Task: estimate the r2SCAN result for the As<sub>S</sub> defect in ZnGa<sub>2</sub>S<sub>4</sub> [P-42m, no. 111] (1 of 16 replaced).
Answer: net μ<sub>spin</sub> per cell 1 Bohr magnetons and maximum site-projected spin moment 0.408 Bohr magnetons

Q: What does LDA give for the Au<sub>Hg</sub> defect in ordered Cd<sub>0.75</sub>Hg<sub>0.25</sub>S<sub>0.75</sub>Se<sub>0.25</sub> [Cm, no. 8] (1 of 4 replaced) (remark: doubtful: the moment doesn't fit the electron count, so bands are partly filled on this k-mesh)?
A: The net μ<sub>spin</sub> per cell is 0.554 Bohr magnetons and the maximum site-projected spin moment is 0.134 Bohr magnetons.

Q: What does WC give for the Te<sub>Cl</sub> defect in Cs<sub>4</sub>HClBr<sub>2</sub> [P2/m, no. 10] (1 of 4 replaced)?
A: The net μ<sub>spin</sub> per cell is 1 Bohr magnetons and the maximum site-projected spin moment is 0.642 Bohr magnetons.

Q: What does r2SCAN give for the V<sub>F</sub><sup>0</sup> defect in ScOF [Fddd, no. 70] (48-site supercell)?
A: The net μ<sub>spin</sub> per cell is 1 Bohr magnetons and the maximum site-projected spin moment is 0.119 Bohr magnetons.

Task: estimate the PBEsol+SOC result for Au_Ni in BaNiO3 [P63mc, hexagonal] (1 in 6).
Answer: net μ<sub>spin</sub> per cell 0.999 Bohr magnetons, maximum site-projected spin moment 0.316 Bohr magnetons and largest orbital moment magnitude on any atom 0.016 Bohr magnetons

Task: estimate the r2SCAN+D3(BJ) result for the V<sub>P</sub><sup>0</sup> defect (site 1 of 4) in ordered Ga<sub>0.75</sub>Al<sub>1.25</sub>NP [Pm, no. 6] (32-site supercell).
Answer: net μ<sub>spin</sub> per cell 0.955 Bohr magnetons and maximum site-projected spin moment 0.122 Bohr magnetons

Task: estimate the rMGGAC result for phosphorus-site vanadium (site 1 of 5) in BeP<sub>2</sub> [C2/c, no. 15] (1 of 16 replaced).
Answer: net μ<sub>spin</sub> per cell 4 Bohr magnetons and maximum site-projected spin moment 2.806 Bohr magnetons

Q: What does r2SCAN give for a neutral C-on-N antisite (site 2 of 2) in a sheet of ZnB2C8N8 (19-atom cell)?
A: The net μ<sub>spin</sub> per cell is 1 Bohr magnetons and the maximum site-projected spin moment is 0.249 Bohr magnetons.

Task: estimate the PBEsol result for the Mg<sub>Sn</sub><sup>0</sup> defect in MgGa<sub>2</sub>SnN<sub>4</sub> [Pm, no. 6] (32-site supercell) (remark: doubtful: the moment doesn't fit the electron count, so bands are partly filled on this k-mesh).
Answer: net μ<sub>spin</sub> per cell 1.864 Bohr magnetons and maximum site-projected spin moment 0.515 Bohr magnetons

Task: estimate the PBEsol result for the Zr<sub>In</sub> defect (site 1 of 2) in CdIn<sub>2</sub>SeTe<sub>3</sub> [P1, no. 1] (1 of 10 replaced) (remark: doubtful).
Answer: net μ<sub>spin</sub> per cell 0.252 Bohr magnetons and maximum site-projected spin moment 0.091 Bohr magnetons

Task: estimate the WC result for Bi substituting for Se in LaAgSeTe [R-3m] (1 in 8) (remark: doubtful: the moment doesn't fit the electron count, so bands are partly filled on this k-mesh).
Answer: net μ<sub>spin</sub> per cell 0.778 Bohr magnetons and maximum site-projected spin moment 0.243 Bohr magnetons

Task: estimate the PBEsol+D3(BJ) result for the N<sub>O</sub> defect (1-fold site) in SeO<sub>2</sub> [P2<sub>1</sub>2<sub>1</sub>2<sub>1</sub>, no. 19] (1 of 16 replaced).
Answer: net μ<sub>spin</sub> per cell 1 Bohr magnetons and maximum site-projected spin moment 0.705 Bohr magnetons

Q: What does r2SCAN give for the S<sub>Mo</sub><sup>0</sup> defect in TiMoSTe<sub>3</sub> [P3m1, no. 156] (54-site supercell) (remark: doubtful)?
A: The net μ<sub>spin</sub> per cell is 0.284 Bohr magnetons and the maximum site-projected spin moment is 0.337 Bohr magnetons.

Task: estimate the BEEF-vdW result for the Cl<sub>S</sub> defect in BaCoSO [P2<sub>1</sub>/m, no. 11] (1 of 8 replaced).
Answer: net μ<sub>spin</sub> per cell 1.002 Bohr magnetons and maximum site-projected spin moment 2.177 Bohr magnetons

Task: estimate the AM05 result for the Rh<sub>Cd</sub> defect in stannite Cu<sub>2</sub>CdGeSe<sub>4</sub> (1 of 5 replaced) (remark: doubtful: the moment doesn't fit the electron count, so bands are partly filled on this k-mesh).
Answer: net μ<sub>spin</sub> per cell 0.629 Bohr magnetons and maximum site-projected spin moment 0.219 Bohr magnetons

Task: estimate the SCAN+rVV10 result for Mn substituting for Al (next to 1 C and 3 N) in Al6C3N2 [R-3m] (1 in 24).
Answer: net μ<sub>spin</sub> per cell 4 Bohr magnetons and maximum site-projected spin moment 4.007 Bohr magnetons

Q: What does PBEsol give for Sb substituting for Se in K5CoSeO2 [P4/mmm] (1 in 4)?
A: The net μ<sub>spin</sub> per cell is 9 Bohr magnetons and the maximum site-projected spin moment is 1.780 Bohr magnetons.

Task: estimate the rVV10 result for the As<sub>S</sub> defect (4-fold site) in Bi<sub>2</sub>OS<sub>2</sub> [Cmme, no. 67] (1 of 12 replaced) (remark: doubtful).
Answer: net μ<sub>spin</sub> per cell 0.500 Bohr magnetons and maximum site-projected spin moment 0.213 Bohr magnetons

Q: What does WC give for the Ga<sub>Nb</sub> defect in Ba<sub>2</sub>LaNbO<sub>6</sub> [C2/m, no. 12] (1 of 4 replaced)?
A: The net μ<sub>spin</sub> per cell is 2 Bohr magnetons and the maximum site-projected spin moment is 0.276 Bohr magnetons.

Q: What does r2SCAN give for the Mo<sub>Al</sub> defect (13-fold site) in Fe<sub>3</sub>Al<sub>2</sub>Si<sub>3</sub> [P-1, no. 2] (1 of 8 replaced) (remark: doubtful)?
A: The net μ<sub>spin</sub> per cell is 1 Bohr magnetons and the maximum site-projected spin moment is 0.975 Bohr magnetons.

Q: What does mBEEF give for the Hf<sub>V</sub> defect in trirutile Ta<sub>2</sub>VO<sub>6</sub> (1 of 4 replaced) (remark: not the ground state)?
A: The net μ<sub>spin</sub> per cell is 11 Bohr magnetons and the maximum site-projected spin moment is 2.500 Bohr magnetons.

Q: What does PBEsol give for the Zr<sub>Co</sub><sup>0</sup> defect in CsCl-type ZrCo (32-site supercell) (remark: not the ground state; doubtful: two programs disagree under PBEsol)?
A: The net μ<sub>spin</sub> per cell is 2.11 Bohr magnetons and the maximum site-projected spin moment is 0.765 Bohr magnetons.

Q: What does r2SCAN give for the Si<sub>O</sub> defect (1-fold site) in tetragonal perovskite PbTiO<sub>3</sub> (1 of 18 replaced)?
A: The net μ<sub>spin</sub> per cell is 2 Bohr magnetons and the maximum site-projected spin moment is 0.533 Bohr magnetons.

Q: What does r2SCAN+D3(BJ)-ATM give for the V<sub>Cl</sub><sup>0</sup> defect in Rb<sub>2</sub>GeCl<sub>4</sub>Br<sub>2</sub> [I4/mmm, no. 139] (36-site supercell)?
A: The net μ<sub>spin</sub> per cell is 0.999 Bohr magnetons and the maximum site-projected spin moment is 0.228 Bohr magnetons.

Q: What does WC give for the Lu<sub>Mo</sub> defect in scheelite-type CaMoO<sub>4</sub> (25% Lu substitution)?
A: The net μ<sub>spin</sub> per cell is 3 Bohr magnetons and the maximum site-projected spin moment is 0.715 Bohr magnetons.

Task: estimate the BEEF-vdW result for Br substituting for P in zinc-blende AlP [F-43m] (6.25% Br) (remark: doubtful).
Answer: net μ<sub>spin</sub> per cell 0.146 Bohr magnetons and maximum site-projected spin moment 0.005 Bohr magnetons

Task: estimate the r2SCAN result for the V<sub>S</sub><sup>0</sup> defect in chalcopyrite-type AgFeS<sub>2</sub> (40-site supercell).
Answer: net μ<sub>spin</sub> per cell 0.000 Bohr magnetons and maximum site-projected spin moment 3.509 Bohr magnetons

Q: What does PBEsol give for the V<sub>Al</sub><sup>0</sup> defect (next to 4 P) in Al<sub>3</sub>B<sub>2</sub>P<sub>3</sub>As<sub>2</sub> [R3m, no. 160] (70-site supercell) (remark: doubtful)?
A: The net μ<sub>spin</sub> per cell is 0.500 Bohr magnetons and the maximum site-projected spin moment is 0.060 Bohr magnetons.

Q: What does PBEsol0 give for the V<sub>Bi</sub><sup>0</sup> defect (8-fold site) in Ba<sub>4</sub>Bi<sub>2</sub>O [P2<sub>1</sub>/m, no. 11] (28-site supercell)?
A: The net μ<sub>spin</sub> per cell is 1 Bohr magnetons.

Task: estimate the r2SCAN+D3(BJ)-ATM result for the Bi<sub>Si</sub> defect in X1-La<sub>2</sub>SiO<sub>5</sub> (1 of 4 replaced).
Answer: net μ<sub>spin</sub> per cell 1 Bohr magnetons and maximum site-projected spin moment 0.399 Bohr magnetons

Task: estimate the WC result for N substituting for O (site 1 of 4) in K2ZnSi2O6 [C2221] (1 in 24).
Answer: net μ<sub>spin</sub> per cell 1 Bohr magnetons and maximum site-projected spin moment 0.706 Bohr magnetons

Q: What does r2SCAN give for the Rh<sub>Sr</sub> defect in Sr<sub>2</sub>SnO<sub>4</sub> [P4<sub>2</sub>/ncm, no. 138] (1 of 8 replaced)?
A: The net μ<sub>spin</sub> per cell is 1 Bohr magnetons.